Calculated properties

r2SCAN gives a (11-20)-oriented HfTiAsP surface (P-3m1, #164) (3.6 Å thick) (remark: doubtful) a mean density of states in a window of roughly ±0.2 eV centred on E_F of 0.525 states/eV per atom.
r2SCAN predicts that a (110)-oriented Ni₄Zn surface (I4/m, #87) (11.8 Å thick) has a mean density of states in a window of roughly ±0.2 eV centred on E_F of 0.935 states/eV per atom, a degree of spin polarisation around E_F of -65.04 % and a highest spin moment of any atom of 0.741 μB.
PBEsol gives a (100)-oriented U₂Pt₂In surface (P4/mbm, #127) (7.7 Å thick) (remark: not the ground state) a mean density of states in a window of roughly ±0.2 eV centred on E_F of 2.648 states/eV per atom, a degree of spin polarisation around E_F of 69.06 % and a highest spin moment of any atom of 2.210 μB.
r2SCAN predicts that a (100)-oriented Au₃Cu₇ surface (C2/m, #12) (6.6 Å thick) has a mean density of states in a window of roughly ±0.2 eV centred on E_F of 0.309 states/eV per atom.
r2SCAN+SOC gives a (100)-oriented SrCa₅Zn₆ surface (Cmmm, #65) (7.8 Å thick) a mean density of states in a window of roughly ±0.2 eV centred on E_F of 0.814 states/eV per atom.
r2SCAN+SOC gives a (110)-oriented VW₂Si₆ surface (I4/mmm, #139) (6.7 Å thick) a mean density of states in a window of roughly ±0.2 eV centred on E_F of 0.730 states/eV per atom.
r2SCAN predicts that a slab cut parallel to the (11-20) plane of PtAu₃ (thickness ≈ 7 Å, indexed as {110} in the underlying cubic cell, Pd substituted for the outermost Au) has a mean density of states in a window of roughly ±0.2 eV centred on E_F of 0.900 states/eV per atom.
r2SCAN gives a (110)-oriented CoAu₅ surface (P4/mmm, #123) (8.1 Å thick) a mean density of states in a window of roughly ±0.2 eV centred on E_F of 0.441 states/eV per atom and a highest spin moment of any atom of 2.216 μB.